Calculations on Mg₄Pd₃Zn (space group P4/mmm) with DFT-r2SCAN yield a plasma frequency of 6.56 eV, a root mean square (RMS) electron velocity on the Fermi surface of 9.24 ×10⁵ m/s, a figure of merit ρ0λ of 11.1 ×10⁻¹⁶ Ω m², a plasma frequency along the direction where it is lowest of 5.95 eV, a largest intraband plasma frequency of 6.85 eV and an electrical resistivity times electron mean free path (ρ·λ) for transport along the best axis of 9.81 ×10⁻¹⁶ Ω m².